Simulation summary

single gas-phase pair of neutral Sc and In atoms, energies in the center-of-mass system, collision at zero impact parameter, lowest state found / scalar-relativistic PBE0 (remark: not checked against measurements) / r_min at 1 eV 2.180 Å / r_min at 3 eV 2.000 Å / r_min at 10 eV 1.712 Å / r_min at 30 eV 1.422 Å / r_min at 100 eV 1.102 Å / r_min at 300 eV 0.835 Å